With DFT-r2SCAN, we obtain for a (001)-oriented surface of SrCu2Ge2 in I4/mmm (outermost layer a half layer of Sr, subsurface Ge) an E_surf of 1.20 J m⁻².